Computed values

According to r2SCAN+rVV10 shifted to the HSE06 gap, NaAgCaBr4 [No. 74] has a refractive index in the long-wavelength limit of 1.79, an optical permittivity ε_opt of 3.20, a real refractive index (589 nm) of 1.83, a static electronic birefringence of 0.023, a Δn at 589 nm of 0.024 and a constringence of 30.
At the r2SCAN+rVV10 shifted to the HSE06 gap level, CsSnIF2 [No. 6] shows a refractive index in the long-wavelength limit of 1.86, an optical permittivity ε_opt of 3.46, a real refractive index (589 nm) of 1.94, a static electronic birefringence of 0.361, a Δn at 589 nm of 0.478 and a constringence of 13.
At the r2SCAN+U shifted to the HSE06 gap level, Sr3NiRu2O9 [No. 164] shows a refractive index in the long-wavelength limit of 2.50, an optical permittivity ε_opt of 6.25, a real refractive index (589 nm) of 2.74, a static electronic birefringence of 0.004, a Δn at 589 nm of 0.000 and a photon energy hν at the 1 per micron onset of direct absorption of 2.61 eV.
At the r2SCAN shifted to the HSE06 gap level, Dy2HfS5 [No. 62] shows a refractive index in the long-wavelength limit of 2.77, an optical permittivity ε_opt of 7.68, a real refractive index (589 nm) of 2.99, a static electronic birefringence of 0.052, a Δn at 589 nm of 0.068 and a photon energy hν at the 1 per micron onset of direct absorption of 2.52 eV.